Compound, Symmetry, Functional, Result
CaMnMo2O8, I-4m2, r2SCAN+U, nearest neighbours (Mo–O) 1.76 Å; nearest neighbours (Mn–O) 2.24 Å; nearest neighbours (Ca–O) 2.27 Å
Cs3AuO2, P21/c, r2SCAN+rVV10, nearest neighbours (Au–O) 2.00 Å; nearest neighbours (Cs–O) 2.76 Å
orthorhombic Ni4HfSc2Si4, No. 71, r²SCAN, nearest neighbours (Ni–Si) 2.33 Å; nearest neighbours (Hf–Si) 2.73 Å; nearest neighbours (Sc–Si) 2.73 Å
monoclinic Sn3SrSe4, No. 6, r2SCAN+rVV10, nearest neighbours (Sn–Se) 2.67 Å; nearest neighbours (Sr–Se) 3.09 Å
V2AlC, R3m, r²SCAN, nearest neighbours (V–C) 2.01 Å; nearest neighbours (V–Al) 2.72 Å
HfNiAl5, P4/mmm, r²SCAN, nearest neighbours (Ni–Al) 2.44 Å; nearest neighbours (Al–Al) 2.63 Å; nearest neighbours (Hf–Al) 2.86 Å
monoclinic Np2U3CeS6, No. 12, r²SCAN, nearest neighbours (U–S) 2.78 Å; nearest neighbours (Np–S) 2.82 Å; nearest neighbours (Ce–S) 2.85 Å
C6H9ClN2O2, C2/c, r2SCAN+rVV10, nearest neighbours (H–Cl) 1.99 Å
C12H12Cl4N10Zn, P-1, r2SCAN+rVV10, nearest neighbours (N–H) 1.03 Å; nearest neighbours (C–H) 1.08 Å; nearest neighbours (N–N) 1.31 Å; nearest neighbours (C–N) 1.33 Å; nearest neighbours (H–Cl) 2.06 Å; nearest neighbours (Zn–Cl) 2.23 Å
BaSnS2, P21/m, r2SCAN+rVV10, nearest neighbours (Sn–S) 2.65 Å; nearest neighbours (Ba–S) 3.12 Å
trigonal Rh2RuNi2, No. 164, r²SCAN, nearest neighbours (Ni–Ni) 2.46 Å; nearest neighbours (Ni–Rh) 2.60 Å; nearest neighbours (Ru–Ru) 2.64 Å
triclinic Pd2Nb5Ta2, No. 2, r²SCAN, nearest neighbours (Ta–Nb) 2.76 Å; nearest neighbours (Nb–Pd) 2.77 Å; nearest neighbours (Nb–Nb) 2.79 Å
Rb2HgZn3F12, P21/m, r²SCAN, nearest neighbours (Zn–F) 1.89 Å; nearest neighbours (Hg–F) 2.15 Å; nearest neighbours (Rb–F) 2.72 Å
cubic MoKCs2Cl6, No. 225, r2SCAN+U+rVV10, nearest neighbours (Mo–Cl) 2.46 Å; nearest neighbours (K–Cl) 2.92 Å; nearest neighbours (Cs–Cl) 3.81 Å
tetragonal Ta2AmRb2O7, No. 139, r²SCAN, nearest neighbours (Ta–O) 1.85 Å; nearest neighbours (Am–O) 2.75 Å; nearest neighbours (Rb–O) 2.86 Å
Mg2Ni3Ir, R-3m, r²SCAN, nearest neighbours (Ni–Ni) 2.39 Å; nearest neighbours (Ni–Ir) 2.48 Å; nearest neighbours (Mg–Ir) 2.81 Å
cubic ZnAgCuHf, No. 216, r²SCAN, nearest neighbours (Cu–Zn) 2.74 Å; nearest neighbours (Hf–Ag) 2.74 Å; nearest neighbours (Hf–Cu) 2.74 Å
Sr2NpO5, C2/c, r2SCAN+U, nearest neighbours (Np–O) 1.96 Å; nearest neighbours (Sr–O) 2.45 Å
tetragonal GaZnNi, No. 131, r²SCAN, nearest neighbours (Ni–Ga) 2.44 Å; nearest neighbours (Ni–Zn) 2.44 Å
orthorhombic CrPd3O6, No. 65, r²SCAN, nearest neighbours (Pd–O) 1.96 Å; nearest neighbours (Cr–O) 2.02 Å
hexagonal Hg3Mg5, No. 193, r²SCAN, nearest neighbours (Mg–Hg) 2.80 Å
hexagonal NbTaLi2O4, No. 187, r²SCAN, nearest neighbours (Li–O) 2.11 Å; nearest neighbours (Nb–O) 2.13 Å; nearest neighbours (Ta–O) 2.14 Å
monoclinic RhCuLa2O6, No. 11, r²SCAN, nearest neighbours (Cu–O) 1.97 Å; nearest neighbours (Rh–O) 2.01 Å; nearest neighbours (La–O) 2.38 Å
monoclinic PtAgF6, No. 12, r²SCAN, nearest neighbours (Pt–F) 1.93 Å; nearest neighbours (Ag–F) 2.15 Å